First-principles data

compound & symmetry & system & method & result \\
\hline
LuScO3 & P63cm & - & r²SCAN & κ$_{L}$ along the highest-κ direction at 300 K (r2SCAN, BTE) 9.50 W/(m K) \\
CaSc2S4 & Pnma & - & r²SCAN+rVV10 & κ$_{L}$ along the highest-κ direction at 300 K (r2SCAN, BTE) 6.16 W/(m K) \\
InGeSe$_{3}$ & R$\bar{3}$ & temperature: 300 & r²SCAN+rVV10 & κ$_{L}$ along the highest-κ direction at 300 K (r2SCAN, BTE) 4.70 W/(m K); direction-averaged phonon thermal conductivity of the isotopically pure crystal at 300 K from the Boltzmann transport equation with r2SCAN 3.57 W/(m K); r2SCAN BTE 4ph share of heat-carrying phonon scattering at T = 300 K 5.7 %; phonon mean free path at 50% cumulative lattice thermal conductivity at 300 K (BTE, r2SCAN) 49.3 nm; a-axis lattice thermal conductivity at 300 K (r2SCAN, phonon BTE) 4.70 W/(m K); lattice thermal cond. κ$_{latt}$ ∥ b (T = 300 K, r2SCAN, Boltzmann eq.) 4.70 W/(m K) \\
defect chalcopyrite CdGa2S4 & I-4 & temperature: 300 & r²SCAN & κ$_{L}$ along the highest-κ direction at 300 K (r2SCAN, BTE) 7.61 W/(m K); direction-averaged phonon thermal conductivity of the isotopically pure crystal at 300 K from the Boltzmann transport equation with r2SCAN 7.66 W/(m K); r2SCAN BTE 4ph share of heat-carrying phonon scattering at T = 300 K 11.3 %; phonon mean free path at 50% cumulative lattice thermal conductivity at 300 K (BTE, r2SCAN) 131.0 nm; a-axis lattice thermal conductivity at 300 K (r2SCAN, phonon BTE) 7.39 W/(m K); lattice thermal cond. κ$_{latt}$ ∥ b (T = 300 K, r2SCAN, Boltzmann eq.) 7.39 W/(m K) \\
OsP$_{4}$ & P2$_{1}$/c & - & r²SCAN & κ$_{L}$ along the highest-κ direction at 300 K (r2SCAN, BTE) 27.57 W/(m K) \\
Ca$_{5}$Sb$_{2}$Te$_{2}$ & Cmce & - & r²SCAN & κ$_{L}$ along the highest-κ direction at 300 K (r2SCAN, BTE) 1.00 W/(m K) \\
Sc4Ge3O12 & P-1 & - & r²SCAN & κ$_{L}$ along the highest-κ direction at 300 K (r2SCAN, BTE) 5.23 W/(m K) \\
Ga4GeSb2Te & I-42m & - & r²SCAN+rVV10 & κ$_{L}$ along the highest-κ direction at 300 K (r2SCAN, BTE) 14.00 W/(m K) \\
CaZn$_{2}$N$_{2}$ & P$\bar{3}$m1 & - & r²SCAN & κ$_{L}$ along the highest-κ direction at 300 K (r2SCAN, BTE) 10.35 W/(m K) \\
In2TeO6 & P42/mnm & - & r²SCAN & κ$_{L}$ along the highest-κ direction at 300 K (r2SCAN, BTE) 20.50 W/(m K) \\
Na$_{5}$VO$_{5}$ & Pbcm & - & r²SCAN & κ$_{L}$ along the highest-κ direction at 300 K (r2SCAN, BTE) 2.16 W/(m K) \\
NaTa$_{3}$O$_{8}$ & Ibam & - & r²SCAN & κ$_{L}$ along the highest-κ direction at 300 K (r2SCAN, BTE) 4.04 W/(m K) \\
BaCa2MgSi2O8 & P-3 & - & r²SCAN & κ$_{L}$ along the highest-κ direction at 300 K (r2SCAN, BTE) 3.80 W/(m K) \\
KYSiS$_{4}$ & P2$_{1}$ & - & r²SCAN & κ$_{L}$ along the highest-κ direction at 300 K (r2SCAN, BTE) 1.51 W/(m K) \\
MgZn$_{2}$P$_{2}$ & P$\bar{3}$m1 & - & r²SCAN & κ$_{L}$ along the highest-κ direction at 300 K (r2SCAN, BTE) 3.81 W/(m K) \\
defect chalcopyrite ZnGa$_{2}$Te$_{4}$ & I$\bar{4}$ & - & r²SCAN & κ$_{L}$ along the highest-κ direction at 300 K (r2SCAN, BTE) 6.28 W/(m K) \\
AgCd2GaS4 & Pmn21 & - & r²SCAN & κ$_{L}$ along the highest-κ direction at 300 K (r2SCAN, BTE) 2.06 W/(m K) \\
ScGaS3 & Cmc21 & - & r²SCAN+rVV10 & κ$_{L}$ along the highest-κ direction at 300 K (r2SCAN, BTE) 13.38 W/(m K) \\
wadsleyite (Mg$_{2}$SiO$_{4}$) & - & - & r²SCAN & κ$_{L}$ along the highest-κ direction at 300 K (r2SCAN, BTE) 24.45 W/(m K); r2SCAN isotope effect P = (κ$_{pure}$ − κ$_{nat}$)/κ$_{nat}$ on the lattice thermal conductivity at 300 K 1.96 % \\
K$_{2}$PbO$_{3}$ & Cmc2$_{1}$ & - & r²SCAN & κ$_{L}$ along the highest-κ direction at 300 K (r2SCAN, BTE) 2.59 W/(m K); r2SCAN isotope effect P = (κ$_{pure}$ − κ$_{nat}$)/κ$_{nat}$ on the lattice thermal conductivity at 300 K 0.23 % \\
CsAgThS$_{3}$ & Cmcm & - & r²SCAN+rVV10 & κ$_{L}$ along the highest-κ direction at 300 K (r2SCAN, BTE) 3.59 W/(m K) \\
ScSbS3 & Pnma & temperature: 300 & r²SCAN+rVV10 & κ$_{L}$ along the highest-κ direction at 300 K (r2SCAN, BTE) 5.27 W/(m K); direction-averaged phonon thermal conductivity of the isotopically pure crystal at 300 K from the Boltzmann transport equation with r2SCAN 2.64 W/(m K); r2SCAN BTE 4ph share of heat-carrying phonon scattering at T = 300 K 10.6 %; phonon mean free path at 50% cumulative lattice thermal conductivity at 300 K (BTE, r2SCAN) 13.3 nm; a-axis lattice thermal conductivity at 300 K (r2SCAN, phonon BTE) 1.49 W/(m K); lattice thermal cond. κ$_{latt}$ ∥ b (T = 300 K, r2SCAN, Boltzmann eq.) 5.27 W/(m K) \\
ScAl3N4 & Cm & - & r²SCAN & κ$_{L}$ along the highest-κ direction at 300 K (r2SCAN, BTE) 107.60 W/(m K) \\
Sb2Te3 & R-3m & - & r²SCAN+rVV10 & κ$_{L}$ along the highest-κ direction at 300 K (r2SCAN, BTE) 2.05 W/(m K) \\
SrGa$_{2}$(SeO$_{3}$)$_{4}$ & P$\bar{1}$ & - & r²SCAN & κ$_{L}$ along the highest-κ direction at 300 K (r2SCAN, BTE) 3.11 W/(m K) \\
hexagonal La$_{2}$O$_{2}$S & - & - & r²SCAN+rVV10 & κ$_{L}$ along the highest-κ direction at 300 K (r2SCAN, BTE) 13.35 W/(m K) \\
Mg$_{2}$ZnO$_{3}$ & Immm & temperature: 300 & r²SCAN+rVV10 & κ$_{L}$ along the highest-κ direction at 300 K (r2SCAN, BTE) 20.72 W/(m K); direction-averaged phonon thermal conductivity of the isotopically pure crystal at 300 K from the Boltzmann transport equation with r2SCAN 19.07 W/(m K); r2SCAN BTE 4ph share of heat-carrying phonon scattering at T = 300 K 9.5 %; phonon mean free path at 50% cumulative lattice thermal conductivity at 300 K (BTE, r2SCAN) 197.4 nm; a-axis lattice thermal conductivity at 300 K (r2SCAN, phonon BTE) 20.72 W/(m K); lattice thermal cond. κ$_{latt}$ ∥ b (T = 300 K, r2SCAN, Boltzmann eq.) 16.65 W/(m K) \\
BeCdGe$_{2}$As$_{4}$ & I$\bar{4}$ & - & r²SCAN & κ$_{L}$ along the highest-κ direction at 300 K (r2SCAN, BTE) 15.33 W/(m K) \\
MgZn$_{3}$O$_{4}$ & Cm & - & r²SCAN & κ$_{L}$ along the highest-κ direction at 300 K (r2SCAN, BTE) 31.82 W/(m K) \\
huntite-type YGa$_{3}$(BO$_{3}$)$_{4}$ & - & - & r²SCAN & κ$_{L}$ along the highest-κ direction at 300 K (r2SCAN, BTE) 6.07 W/(m K) \\
Y$_{2}$SeS$_{2}$ & Immm & - & r²SCAN+rVV10 & κ$_{L}$ along the highest-κ direction at 300 K (r2SCAN, BTE) 11.07 W/(m K) \\
CdSb4O9 & P2/c & - & r²SCAN & κ$_{L}$ along the highest-κ direction at 300 K (r2SCAN, BTE) 3.70 W/(m K) \\